Calculated properties

LAK + Landauer transport gives interstitial O solute at an asymmetric Σ23 40.5° grain boundary in bcc Mo with (5 -14 3)/(-5 -13 6) boundary planes (MLIP stability rank 54/86 (rank 1 most stable), solute coverage 0.66 atoms/nm²) (remark: the same calculation in r2SCAN missed its lab check on pure metals' clean boundaries) a specific resistance added to the clean boundary's of 0.082 fΩ m², a specific resistance of 1.06 fΩ m², a mean electron reflection probability (incident from the (5 -14 3) grain) of 55.7 %, a mean electron reflection probability (incident from the (-5 -13 6) grain) of 55.0 % and a Landauer conductance per area of 0.5234 ×10¹⁵ S/m².